Within r²SCAN, MgRh₆Si₄ in P6̄m2, no. 187 is found to have a volume of 14.0 Å³/atom.
Within r2SCAN+U, Zn₂MnSiO₆ in P2₁, no. 4 is found to have an energy above hull of 84 meV/atom and a density of 4.69 g/cm³.
UCl₃F in C2/m, no. 12 was studied in r2SCAN+rVV10, where its net magnetic moment equals 0.40 μB/atom.
TlCu₃Te₃ in R3̄, no. 148 was studied in r2SCAN+rVV10, where its unscreened plasma energy of free electrons equals 2.79 eV, its least unscreened plasma energy over polarisations equals 1.80 eV, its lowest plasmon equals 13.17 eV, its sunlight absorbed by an opaque piece equals 56 %, its daylight through a 10 nm film equals 68 % and its width of hyperbolic range equals 0.00 eV.
Within r²SCAN, Sr₂Pd₂Pt₂P₃ in I4̄m2, no. 119 is found to have a bulk modulus of 118 GPa.
Within r2SCAN+rVV10, FrRuS2 in Immm is found to have a nearest neighbours (Ru–S) of 2.25 Å and a nearest neighbours (Fr–S) of 3.50 Å.
Within r2SCAN+U, Rb3Ba2PuO6 in C2/m is found to have an electrons per atom (filled shells, Pu 5f) of 4.6, a band centre from the valence band top (filled shells, Pu 5f) of -1.56 eV, an electrons per atom (filled shells, O 2p) of 5.1 and a band centre from the valence band top (filled shells, O 2p) of -1.76 eV.
Within r²SCAN, SrIrCu₂ in R3m, no. 160 is found to have a mean Bader basin volume (Sr) of 20.6 Å³, a mean Bader basin volume (Ir) of 27.0 Å³ and a mean Bader basin volume (Cu) of 17.2 Å³.
scandium monoselenide in P6₃/mmc, no. 194 was studied in r²SCAN, where its plasma frequency equals 2.51 eV, its rms Fermi velocity equals 3.23 ×10⁵ m/s, its resistivity times mean free path equals 29.9 ×10⁻¹⁶ Ω m², its lowest plasma frequency equals 1.81 eV, its highest plasma frequency equals 2.80 eV and its resistivity times mean free path along best axis equals 25.7 ×10⁻¹⁶ Ω m².
Within r2SCAN+U, K₂Fe(PO₄)₂ in P3̄, no. 147 is found to have a field gradient Vzz (K) of -1.83 ×10²¹ V/m², a field gradient's asymmetry (K) of 0.03, a quadrupole coupling size (K) of 2.67 MHz, a highest NQR line (K) of 1.34 MHz, a field gradient Vzz (Fe) of 1.57 ×10²¹ V/m² and a field gradient's asymmetry (Fe) of 0.07.
Within HSE, ordered OsAs₀.₅P₁.₅ in Pm, no. 6 is found to have a calculated band gap of 1.28 eV.
CuMn5Se8 in F-43m was studied in r²SCAN, where its field gradient Vzz (Cu) equals 0.00 ×10²¹ V/m².
BaSrBiO4 in I4mm was studied in r²SCAN, where its volume equals 17.6 Å³/atom.
Within r²SCAN, Sr4CaO5 in I4/m is found to have an elastic constant (C11) of 186 GPa, an elastic constant (C12) of 55.0 GPa, an elastic constant (C13) of 50.4 GPa, an elastic constant (C33) of 189 GPa, an elastic constant (C44) of 58.2 GPa and an elastic constant (C66) of 62.9 GPa.
C₁₂H₁₀BiBr₃N₂ in P1̄, no. 2 was studied in r2SCAN+rVV10, where its distance to the next valence band equals 0.07 eV.
Sc3Zr in P-6m2 was studied in r²SCAN, where its nearest neighbours (Sc–Zr) equals 3.18 Å and its nearest neighbours (Sc–Sc) equals 3.28 Å.